Compound, Symmetry, Case, Method, Result
W3TaS2Se6, #6, "neutral W-on-Se antisite (site 5 of 6), 24-atom cell, from the pure elements", r2SCAN+rVV10, energy of formation 5.7 eV
SnAuPd4, #12, -, PET-OMAD-S (machine-learned potential), modulus of rigidity (Hill average) 47.04 GPa; Young's modulus E in the Hill approximation 129.2 GPa; Hill-averaged Poisson ratio 0.374; longitudinal sound velocity v_l (polycrystalline) 4.223 km/s; v_t (polycrystal) 1.895 km/s; Debye temperature (elastic) 254.4 K
ordered Sc2P0.5As0.5Bi, #10, "neutral Bi-on-As antisite, 32-atom cell", PBEsol, density of electronic states g(E) within roughly 0.4 eV on either side of the Fermi level 0.388 states/eV per atom
ScKSe2, -, "thin film exposing the (11-20) face, about 14 Å thick (on the ordered crystal's own axes), with Rb for the outermost K", HSE06, calculated band gap 2.4 eV